Ga2Al3As4Bi in R3m by r²SCAN => density of states within about 0.2 eV of the Fermi level 0.027 states/eV per atom
cubic SRO, 2.5 GPa by GGA-PBEsol => density of states within about 0.2 eV of the Fermi level 0.608 states/eV per atom, spin polarisation near the Fermi level 9.48 %, largest spin moment on one atom 0.905 μB; vs experimental value: SrRuO3 (perovskite, Pnma) at ambient pressure: ordered moment = 1.4 μB (for Ru, neutron diffraction)
Hf2TiGeSi4 in Pm, -1.2% uniaxial strain along [010] by GGA-PBE => density of states within about 0.2 eV of the Fermi level 0.442 states/eV per atom, energy relative to the unstrained cell 1.172 meV/atom, uniaxial stress, positive in tension -1.871 GPa
hexagonal indium(III) arsenide in P6_3/mmc, No. 194 by GGA-PBE => density of states within about 0.2 eV of the Fermi level 0.429 states/eV per atom, mean Fermi velocity 7.370 10⁵ m/s, energy relative to the wurtzite structure 232.6 meV/atom
rhombohedral CuZnSn2O6 in R3, No. 146, lattice parameters set to CdZnSn2O6 values by GGA-PBE => density of states within about 0.2 eV of the Fermi level 0.432 states/eV per atom, spin polarisation near the Fermi level -99.90 %, largest spin moment on one atom 0.604 μB
hexagonal TaWS2Se2 in P-6m2, No. 187 by rev-vdW-DF2 => density of states within about 0.2 eV of the Fermi level 0.443 states/eV per atom
hcp elemental silver in P6_3/mmc, No. 194, initial structure: hcp by SCC-DFTB (tight binding) => density of states within about 0.2 eV of the Fermi level 0.342 states/eV per atom, mean Fermi velocity 11.48 10⁵ m/s, energy relative to the fcc structure 2.10 meV/atom
orthorhombic In3Sn in Cmmm, No. 65, (010)-plane biaxial strain: +0.75% by DFT-LDA => density of states within about 0.2 eV of the Fermi level 0.440 states/eV per atom, mean Fermi velocity 10.22 10⁵ m/s, energy relative to the unstrained cell 0.755 meV/atom, mean in-plane stress, positive in tension 0.675 GPa
hexagonal titanium monoselenide in P6_3/mmc, No. 194, (0001)-plane biaxial strain: +2.4% by rev-vdW-DF2 => density of states within about 0.2 eV of the Fermi level 0.783 states/eV per atom, mean Fermi velocity 2.434 10⁵ m/s, energy relative to the unstrained cell 9.738 meV/atom, mean in-plane stress, positive in tension 3.672 GPa
infinite-layer CaCoO2 in P4/mmm, No. 123, -2% strain applied along the [100] axis by PW91 => density of states within about 0.2 eV of the Fermi level 0.748 states/eV per atom, mean Fermi velocity 2.708 10⁵ m/s, spin polarisation near the Fermi level -71.92 %, largest spin moment on one atom 1.567 μB
orthorhombic Ti3MoSi3Ge in Pmm2, No. 25 by r²SCAN => density of states within about 0.2 eV of the Fermi level 0.540 states/eV per atom
cubic vanadium in Im-3m, No. 229, (110)-plane biaxial strain: +1% by GGA-PBE => density of states within about 0.2 eV of the Fermi level 1.715 states/eV per atom, mean Fermi velocity 4.043 10⁵ m/s, energy relative to the unstrained cell 1.391 meV/atom, mean in-plane stress, positive in tension 1.438 GPa